Calculated properties

At the harmonic transition-state theory on r2SCAN+rVV10//rev-vdW-DF2 level, the reaction Ir(EtCp)(CO)2* → Ir(EtCp)(CO)* + CO* on Ir(111) precovered with 7.4 O per nm² (1.61 nm² cell) (remark: the same calculation in rev-vdW-DF2 missed its lab check on clean surfaces' barriers; the saddle has no imaginary mode on a rigid slab; may be too fast, as any rise to the separated fragments isn't counted) shows a log₁₀ of the forward rate constant kf (s⁻¹) at 200 °C of 7.2, a log₁₀ of the forward rate constant kf (s⁻¹) at 300 °C of 8.1, a log₁₀ of the forward rate constant kf (s⁻¹) at 400 °C of 8.8 and a log10 of the reactive sticking coefficient at 300 °C, neglecting site blocking by the layer of 0.0.